MnCoNi2 in Pmmm
functional: LDA (VWN)
total magnetic moment per atom: 0.00 Bohr magnetons per atom

InMnO3 in P63/mmc, -0.8% biaxial strain in the (0001) plane
functional: DFT-HSE06
remark: not the ground state
total magnetic moment per atom: 0.80 Bohr magnetons per atom

Ba2RuPbO6 in P4/mmm, +2.4% uniaxial strain along [100]
functional: DFT-PBEsol
total magnetic moment per atom: 0.28 Bohr magnetons per atom

KFe2S6 in Fd-3m, at 2 GPa
functional: DFT-PBE
remark: not the ground state
total magnetic moment per atom: 0.40 Bohr magnetons per atom

cobalt monogermanide in Pm-3m
functional: DFT-r2SCAN
total magnetic moment per atom: 0.46 Bohr magnetons per atom

RuNiCu2 in P4/mmm
functional: DFT-PBEsol
total magnetic moment per atom: 0.38 Bohr magnetons per atom

MnFePd3Ni3 in P4mm, -1% biaxial strain in the (001) plane
functional: r2SCAN+rVV10
total magnetic moment per atom: 1.26 Bohr magnetons per atom

LaBi2RuO6 in R3
functional: DFT-PBEsol
total magnetic moment per atom: 0.10 Bohr magnetons per atom

MnFe2Ni9 in P-3m1, +1.5% uniaxial strain along [1-100]
functional: DFT-PBEsol
total magnetic moment per atom: 1.19 Bohr magnetons per atom

sarcopside-type Ni3P2O8 in P21/c, +3% uniaxial strain along [010], other dimensions held
functional: DFT-PBEsol
total magnetic moment per atom: 0.46 Bohr magnetons per atom

FeSbO4 in Cmmm, -1.2% uniaxial strain along [010]
functional: DFT-r2SCAN
total magnetic moment per atom: 0.00 Bohr magnetons per atom

Na3IrMn2O6 in C2/m
functional: DFT-r2SCAN
total magnetic moment per atom: 0.67 Bohr magnetons per atom